Compound & Symmetry & Case & Theory & Result \\
\hline
HfTi7N4 & Imm2 & (010) surface, 3.5 Å film & HISS & computed band gap 0.00 eV \\
CaC$_6$ & P6$_3$/mmc & neutral calcium-site vacancy, 42 atoms per supercell & GGA-PBEsol & density of states within about 0.4 eV of the Fermi level 0.208 states/eV per atom \\
Zr6MnSn2 & P-62m & neutral Zr vacancy (14-fold site), 27-atom cell & HISS & density of states within about 0.4 eV of the Fermi level 0.633 states/eV per atom \\
TiV5 & P2/m & - & LDA (VWN) & computed band gap 0.00 eV \\